First-principles data

Within r2SCAN+rVV10, α-cristobalite SiO2(101) (4.9 single silanols per nm²) with adsorbed SnH4 (coverage 0.61 per nm², intact) (remark: this method missed its lab check) is found to have an adsorption energy E_ads (negative = exothermic) of -0.27 eV.

POF3 adsorbed on Mo(110) was studied in RPBE//rev-vdW-DF2 (remark: the same calculation in rev-vdW-DF2 missed its lab check), where its E_ads (negative if bound) equals -0.71 eV and its formation energy w.r.t. H2O(g) + PH3(g) + HF(g) + H2(g) equals -1.94 eV.

SiMe3(NHSiMe3) adsorbed on hydroxylated anatase TiO2(001), with 4.7 terminal OH per nm² (coverage 0.78 per nm², intact) was studied in RPBE-D3//r2SCAN+rVV10 (remark: not checked against measurements; the real surface's reconstruction is left out), where its adsorption energy E_ads (negative = exothermic) equals -1.09 eV.

BF3 adsorption on Si(100)-2×1 with a single H on each atom of every dimer (coverage 0.85 per nm², intact) was studied in RPBE-D3//r2SCAN+rVV10 (remark: not checked against measurements), where its adsorption energy E_ads (negative = exothermic) equals -0.13 eV.

Within CCSD(T)-corrected RPA+rSE//r2SCAN+rVV10, HfCl4 on mixed F/NH-terminated β-Si3N4(0001), 6.0 F and 6.0 NH per nm² (coverage 0.67 per nm², intact) (remark: not checked against measurements) is found to have an adsorption energy E_ads (negative = exothermic) of -0.60 eV.

AlCl3(ads) on bare monoclinic-phase HfO2(-111) (coverage 0.76 per nm², intact) was studied in RPA+rSE@PBEsol//r2SCAN+rVV10 (remark: not checked against measurements; counts from the monomer, though the vapour can be largely dimers), where its adsorption energy E_ads (negative = exothermic) equals -3.49 eV.

CF on Ru(0001) with one hcp-hollow O per four surface Ru atoms in a (2×2) arrangement (coverage 0.99 per nm², intact) was studied in rev-vdW-DF2 (remark: not checked against measurements; at best metastable, as a reacted form is lower in r2SCAN+rVV10), where its adsorption energy E_ads (negative = exothermic) equals -4.92 eV.

Within rev-vdW-DF2, SiCl2F2 adsorbed on Ru/Si-terminated CsCl-type RuSi(110) (remark: this method missed its lab check) is found to have an E_ads (negative if bound) of -0.33 eV and a formation energy w.r.t. HF(g) + SiH4(g) + HCl(g) + H2(g) of -4.47 eV.

SiMe3(NHSiMe3) adsorbed on hydroxylated monoclinic ZrO2(-111), with 4.5 bridging OH per nm² (coverage 0.75 per nm², intact) was studied in rev-vdW-DF2//r2SCAN+rVV10 (remark: not checked against measurements; a bond of the surface opens), where its adsorption energy E_ads (negative = exothermic) equals -0.90 eV.

Within HSE06-D3//r2SCAN+rVV10, RuO4 on a free-standing WSe2 monolayer (coverage 0.66 per nm², intact) (remark: not checked against measurements; the gap nearly closes, so it's sensitive to the cell and method) is found to have an adsorption energy E_ads (negative = exothermic) of -0.62 eV.

Within r2SCAN+rVV10, pyridine adsorbed on hydroxylated hexagonal La2O3(0001), with 10.0 OH per nm² (coverage 0.83 per nm², intact) (remark: not checked against measurements; one of several forms of this termination; the surface is metastable, as it has a lower form) is found to have an adsorption energy E_ads (negative = exothermic) of -0.74 eV.

SiH3(NMe2) adsorbed on Ge(100)-(2×1), with one OH and one H on each dimer, and every OH on the same side of the row (coverage 0.78 per nm², intact) was studied in HSE06-D3//r2SCAN+rVV10 (remark: not checked against measurements; at best metastable, as a reacted form is lower in r2SCAN+rVV10), where its adsorption energy E_ads (negative = exothermic) equals -0.65 eV.